With PBEsol, we obtain for Ga3ScZn2O8 (R-3m, No. 166) (using the Zn2AlGa3O8 cell parameters) a calculated smallest valence-to-conduction band gap at the same k-point of 2.933 eV.
Calculations on TiZnN2 (I-42d, No. 122) (+3.38% shear, axes [001] and [100]) with HSE06 yield a calculated smallest valence-to-conduction band gap at the same k-point of 3.697 eV.